Computed values

Mn₂Ga₂Si (space group P-3m1), (0001) biaxial strain, ε = -2% by r2SCAN meta-GGA (remark: doubtful) → energy relative to the unstrained structure 10.58 meV per atom, average in-plane stress (tensile positive) -6.071 GPa
YBiO₄ (space group I4₁/amd), (001) biaxial strain, ε = -0.8% by PET-OMat-S (machine-learned potential) → energy relative to the unstrained structure 1.115 meV per atom, average in-plane stress (tensile positive) -1.405 GPa
CaBiSe2Br (space group C2/m), +1.5% biaxial strain in the (001) plane, other dimensions held by MACE-MPA-0+D3(BJ) (machine-learned potential) → energy relative to the unstrained structure 3.125 meV per atom, average in-plane stress (tensile positive) 1.098 GPa
UBC (space group Cmcm), (001) biaxial strain, ε = +0.8% by PET-OMat-S (machine-learned potential) → energy relative to the unstrained structure 1.909 meV per atom, average in-plane stress (tensile positive) 3.191 GPa
IrSbP (space group P2₁/c), (001) biaxial strain, ε = -0.8% by DFT (PBEsol) → energy relative to the unstrained structure 2.881 meV per atom, average in-plane stress (tensile positive) -3.128 GPa
Mo₂S₃ (space group P2₁/m), (001) biaxial strain, ε = +2.25% by r2SCAN meta-GGA → energy relative to the unstrained structure 8.683 meV per atom, average in-plane stress (tensile positive) 3.849 GPa
Ag₂CdGeTe₄ (space group I-42m), -3% axial strain in the [100] direction by PET-OMAD-S (machine-learned potential) → energy relative to the unstrained structure 2.299 meV per atom, axial stress under uniaxial loading (tensile positive) -0.731 GPa
HfPdSi (space group Pnma), (001) biaxial strain, ε = -1.5% by DFT (PBEsol) → energy relative to the unstrained structure 7.840 meV per atom, average in-plane stress (tensile positive) -5.242 GPa
Sn5S6Te4 (space group P3m1), +1.6% biaxial strain in the (0001) plane by rev-vdW-DF2 (remark: doubtful) → energy relative to the unstrained structure 3.333 meV per atom
Cu3Au-type Ni₃Sn, (001) biaxial strain, ε = -0.5% by SevenNet-l3i5 (machine-learned potential) → energy relative to the unstrained structure 0.386 meV per atom, average in-plane stress (tensile positive) -0.960 GPa
KClF₆ (space group R-3m), (11-20) biaxial strain, ε = +1.6% by DFT (PBEsol) → energy relative to the unstrained structure -0.056 meV per atom, average in-plane stress (tensile positive) 0.471 GPa
titanite-type CaGe₂O₅ (space group C2/c), shear strain of +3.6% between the [100] and [010] directions by PET-MAD-S 1.6 (machine-learned potential) → energy relative to the unstrained structure 2.665 meV per atom, shear stress σs 2.082 GPa